[PET-OMat-S (machine-learned potential)] orthorhombic ScGe3 (Cmcm, #63), neutral point defect V_Sc, 32-atom cell, Ge-rich: defect formation energy = 1.46 eV
[DFT (r2SCAN)] Mn2CoPtNi8 (P2/m), Al substituting for Ni (site 2 of 5), 12.5% Al: electronic DOS in a window of about ±0.4 eV centered on the Fermi energy = 0.718 states/eV per atom, spin polarization near the Fermi level = -48.42 %, total spin moment m_s of the cell = 13.85 μB, max. atomic spin moment m_s = 3.653 μB
[DFT (r2SCAN)] rhombohedral ordered AlAs0.4Sb0.6 (R3m, #160): a-axis length = 4.230 Å, lattice constant c = 51.83 Å
[hybrid DFT (HSE06)] trigonal K3ScTa2O9 (P-3m1, #164), point defect Zr_Ta, 1 in 6: electronic DOS in a window of about ±0.4 eV centered on the Fermi energy = 0.481 states/eV per atom
[DFT (PBEsol)] tetragonal Pt6AuSn (P4/mmm, #123), neutral point defect V_Pt (next to 2 Au, 8 Pt and 2 Sn), 32-atom cell: electronic DOS in a window of about ±0.4 eV centered on the Fermi energy = 0.868 states/eV per atom
[rMS-RPBEl] tetragonal Mg2AgInS4 (I-42m, #121), point defect Bi_Mg, 1 in 10 (remark: doubtful: it includes the strain energy of another functional's geometry): substitution energy = 4.43 eV
[r²SCAN+D3(BJ)-ATM] tetragonal In2Al3As4Sb (I-4m2, #119), neutral point defect Li_i, 30-atom cell, from the pure elements (remark: doubtful: it includes the strain energy of another functional's geometry): defect formation energy = 0.38 eV
[BEEF-vdW] tetragonal Mo2Ni11PdZn2 (I4/mmm, #139): electronic DOS in a window of about ±0.4 eV centered on the Fermi energy = 0.848 states/eV per atom, enthalpy of mixing ΔH_mix from the P4/mmm end members MoPd6Zn and MoNi6Zn = 41.98 meV atom⁻¹
[hybrid DFT (HSE06)] Ni5Al, slab model of the (010) surface, about 11 Å thick ({110} on the underlying cubic axes), with Cu for the outermost Ni: calculated bandgap energy = 0.00 eV
[hybrid DFT (HSE06)] orthorhombic Sc2InF7 (Cmmm, #65), neutral point defect V_F (site 1 of 3), 30-atom cell: mean outward NN displacement Δr around the defect = 0.128 Å, largest displacement magnitude among host-lattice atoms = 0.230 Å
[DFT (r2SCAN)] tetragonal ordered Zr0.5Ti0.5Pd (P4/mmm, #123), (110)-oriented surface, 13.0 Å film: average distance from each atom to its closest neighbor = 2.687 Å, height difference between the highest and lowest nuclei in the film = 11.18 Å, minimum nearest-neighbour distance = 2.525 Å
[r²SCAN+D3(BJ)] tetragonal BaAu2F12 (P-4m2, #115): ΔE_f = -1.68 eV/atom
[DFT (r2SCAN)] rhombohedral Ta2AlC (R3m, #160), neutral point defect Ta_i, 28-atom cell (remark: doubtful: the cell, or its vacuum, may be too small for this result): largest displacement magnitude among host-lattice atoms = 1.684 Å
[DFT (PBEsol)] orthorhombic Mg2Zn3S4Se (Imm2, #44), neutral point defect Zn_S (site 4 of 4), 30-atom cell, from the pure elements: defect formation energy = 4.96 eV
[hybrid DFT (HSE06)] ScInSb6Se8Te4, 2D sheet (remark: doubtful): ionization energy = 5.92 eV
[hybrid DFT (HSE06)] MgScPt4Si2 (Amm2), Au substituting for Pt (site 2 of 2), 1 in 12: substitution energy = 1.23 eV